Simulation summary

PET-MAD-S 1.6 (machine-learned potential) predicts that the cadmium zirconium nitride CdZrN$_{2}$ in P3m1, #156 has a Voigt–Reuss–Hill shear modulus of 48.28 GPa, a polycrystalline Young's modulus (Hill) of 132.1 GPa, a C$_{11}$ of 306.3 GPa, a C$_{12}$ of 105.1 GPa, a C$_{13}$ of 90.98 GPa and a C$_{33}$ of 310.9 GPa.
PBEsol predicts that the strontium tin iridium oxide Sr$_{2}$SnIrO$_{6}$ in C2/m, #12 has a compression modulus of 165 GPa.